Calculated properties

| compound | space group | system | measured | method | remark | ionization potential [eV] |
|---|---|---|---|---|---|---|
| LiCuClBr (11-20) | P3m1 | 3.9 Å thick film | - | GGA-PBEsol | - | 5.16 |
| Cd2ZnSSe2 | Cm | (010) surface, 8.4 Å film | - | HSE06@PBE | - | 6.47 |
| Ga2PAs | C2/m | (100) surface, 13.1 Å film | - | PBEsol+D3+SOC | - | 4.51 |
| ordered PtSe₀.₂₅S₁.₇₅ | P3m1 | ultrathin sheet, 1-layer | - | PBE+D3(BJ) | doubtful | 6.30 |
| Ge₃SSeTe (0 1 0) | Cm | 4.0 Å thick film | - | LAK | - | 5.15 |
| wurtzite boron phosphide (10-10) | - | 8.3 Å thick film | - | GGA-PBEsol | - | 5.12 |
| TiGeO4 | Cmmm | (010) surface, 9.6 Å film | - | DFT-LDA | - | 7.74 |
| Al₂GaAs₃ (1 0 0) | I-4m2 | 4.0 Å thick film | - | HSE | - | 5.97 |
| PbGeSSe | Pmn21 | (100) surface, 6.1 Å film | - | GGA-PBEsol | - | 4.48 |
| 6H-ZnS | P63mc | (10-10) surface, 10.8 Å film | ZnS (phase not stated): ionisation energy 7.5 eV | DFT-LDA | - | 5.29 |
| α-Ga2O3 | R-3c | (0001) surface, 6.8 Å film | - | HSE06@PBE | - | 8.40 |
| YNbO₄ (yttrium niobate) | P2₁ | (0 0 1)-oriented surface, 10.6 Å thick film | - | GGA-PBEsol | - | 3.56 |